With r2SCAN, we obtain for PtZr₁₆As₁₅ (space group No. 229) a magnetization M of 0.00 μB/atom.

Calculations on Hf3SnO8 (space group P-1) with HSE06 yield a magnetization M of 0.00 μB/atom.

Calculations on Sc₃Te₄ (space group No. 160) with r2SCAN+rVV10 yield a magnetization M of 0.00 μB/atom.

Calculations on CaRu2GeN (space group Cmcm) with r2SCAN yield a magnetization M of 0.00 μB/atom.

With r2SCAN+rVV10, we obtain for ZnAl2S4 (space group I-4) a magnetization M of 0.00 μB/atom.

With r2SCAN+rVV10, we obtain for Hg₄BiSe₂Cl₅ (space group No. 14) a magnetization M of 0.00 μB/atom.

Calculations on ZrHf₄C₄ (space group No. 87) with r2SCAN yield a magnetization M of 0.00 μB/atom.

With r2SCAN+rVV10, we obtain for Sb₄Se₃ (space group No. 166) a magnetization M of 0.00 μB/atom.

With r2SCAN, we obtain for La5Th3N8 (space group R-3m) a magnetization M of 0.00 μB/atom.

Calculations on TiAlLiO₄ (space group No. 95) with r2SCAN yield a magnetization M of 0.00 μB/atom.

Calculations on La3As4 (space group I-43d) with r2SCAN yield a magnetization M of 0.00 μB/atom.

Calculations on Pd₇MnAs₂ (space group No. 139) with r2SCAN yield a magnetization M of 0.47 μB/atom.

Calculations on Sr16MgZn7P16 (space group P1) with HSEsol yield a magnetization M of 0.00 μB/atom.

Calculations on TlPd₅Sb₃ (space group No. 63) with r2SCAN yield a magnetization M of 0.00 μB/atom.

Calculations on InGd₃ (space group No. 221) with r2SCAN yield a magnetization M of 5.83 μB/atom.

With r2SCAN+rVV10, we obtain for RuScH₃ (space group No. 221) a magnetization M of 0.00 μB/atom.

Calculations on Al₅Sb₃Te₃ (space group No. 25) with r2SCAN yield a magnetization M of 0.00 μB/atom.

Calculations on TcTa₁₅Ag₁₆O₄₈ (space group No. 1) with r2SCAN yield a magnetization M of 0.00 μB/atom.

With r2SCAN+U, we obtain for InMo₇P₁₆O₅₆ (space group No. 2) a magnetization M of 0.16 μB/atom.

With r2SCAN+rVV10, we obtain for SnCu₂Br₆ (space group No. 14) a magnetization M of 0.00 μB/atom.

With r2SCAN, we obtain for VFeTe₂ (space group No. 14) (remark: the magnetic order is undecided) a magnetization M of 0.00 μB/atom.

With r2SCAN+U+rVV10, we obtain for Fe2WO6 (space group Pbcn) a magnetization M of 0.00 μB/atom.

Calculations on rock-salt YSe (space group No. 225) with r2SCAN yield a magnetization M of 0.00 μB/atom.

Calculations on InPd₂Sm₂ (space group No. 127) with r2SCAN (remark: 4f moments left out) yield a magnetization M of 0.00 μB/atom.

With r2SCAN+rVV10, we obtain for CrB-type MoB a magnetization M of 0.00 μB/atom.

With rev-vdW-DF2, we obtain for CaSn2I6 (space group R-3m) a magnetization M of 0.00 μB/atom.

Calculations on SrRh2Sb2 (space group P4/nmm) with r2SCAN+rVV10 (remark: the magnetic order is undecided) yield a magnetization M of 0.00 μB/atom.

Calculations on Nb₂Co₂BaO₈ (space group No. 142) with r2SCAN+U yield a magnetization M of 0.00 μB/atom.

Calculations on Ge₃AsTe₄ (space group No. 44) with r2SCAN+rVV10 yield a magnetization M of 0.00 μB/atom.

With r2SCAN+rVV10, we obtain for Sc₂Ba₂Ge₂O (space group No. 139) a magnetization M of 0.00 μB/atom.

With r2SCAN, we obtain for TaSn (space group P213) a magnetization M of 0.00 μB/atom.

With r2SCAN+rVV10, we obtain for Ag₂S₃ (space group No. 43) a magnetization M of 0.00 μB/atom.